DFT (LDA) predicts that Si2SeO3 in #5 (remark: doubtful: it includes the strain energy of another functional's geometry) has a mixing energy relative to SiO2 and SiSe2 in the I-42d structure of 80.11 meV/atom.